Simulation summary

compound	symmetry	system	method	remark	result
cubic Pb3 S4 Zn1	P-43m, cubic	lattice fixed to that of Pb3ZnSe4	GGA-PBEsol	-	median optical transition energy 3.919 eV
monoclinic Co1 Mg5 S6	C2/m, monoclinic	-	LDA	-	DOS within ~0.4 eV of EF 0.397 states/eV per atom; spin polarization ratio near the Fermi energy -72.04 %; maximum local spin moment 2.270 μ_B
triclinic As1 Bi1 Sb2 Sn2 Zn2	P1, triclinic	uniaxial strain ε = -1.2% along [001]	SevenNet-l3i5 (machine-learned potential)	-	strain energy per atom 0.488 meV per atom; σ (uniaxial, tension positive) -0.406 GPa
Mg2Cd3SeSTe3	C2221	-	PBEsol+U	-	theoretical lowest direct band-gap energy E_dir 1.094 eV
cubic Co1 Ir1	Pm-3m, cubic	lattice fixed to that of IrAl	PET-OMat-S (machine-learned potential)	-	c11 85.25 GPa; c12 185.7 GPa; c44 112.5 GPa
monoclinic C10H10F6BrN2P	C2/m, monoclinic	-	LDA	doubtful: it includes the strain energy of another functional's geometry	E_form -0.77 eV atom⁻¹
tetragonal Gd2 Pt5 Si2	P4/mmm, tetragonal	-	optB86b-vdW+U	-	DOS within ~0.2 eV of EF 0.389 states/eV per atom; spin polarization ratio near the Fermi energy -2.61 %; maximum local spin moment 6.895 μ_B
cubic Br6 Rb2 Ta1	Fm-3m, cubic	-	r²SCAN	-	bulk modulus K 14 GPa
trigonal C4 Hf1 Mo1 Si2	P3m1, trigonal	-	r²SCAN+SOC	-	DOS within ~0.2 eV of EF 0.253 states/eV per atom
Al2PbZrO6	R3	R3 order with 50% unlike pairs	GGA-PBEsol	-	volume per atom 11.3 Å³/atom
monoclinic Ga1 In1 N4 Sc1 Y1	Pm, monoclinic	-	LAK	-	theoretical bandgap energy 2.13 eV
tetragonal Hg1 Pb1 Te3 Zn1	I4mm, tetragonal	-	SCAN	doubtful: it includes the strain energy of another functional's geometry	E_form -0.12 eV atom⁻¹
orthorhombic C2 Ta1 W1	Imm2, orthorhombic	-	r²SCAN	-	DOS within ~0.2 eV of EF 0.609 states/eV per atom; G_Hill 209.2 GPa; E_VRH 523.1 GPa; Poisson's ratio (Voigt–Reuss–Hill average) 0.250; polycrystalline longitudinal sound velocity 6.520 km/s; polycrystalline shear wave velocity 3.764 km/s
SrAl2	P6/mmm	on the lattice of SrGa2	PET-OMAD-S (machine-learned potential)	-	c44 30.53 GPa; Poisson's ratio (Voigt–Reuss–Hill average) 0.253; polycrystalline longitudinal sound velocity 5.571 km/s; polycrystalline shear wave velocity 3.203 km/s; elastic Debye temperature θD 362.1 K
rhombohedral Cr3 Ge2 W3	R32, rhombohedral	-	GGA-PBEsol	-	volume per atom 13.4 Å³/atom
triclinic I4 Li2 Mg1	P-1, triclinic	-	PET-MAD-S 1.6 (machine-learned potential)	-	bulk modulus K 20 GPa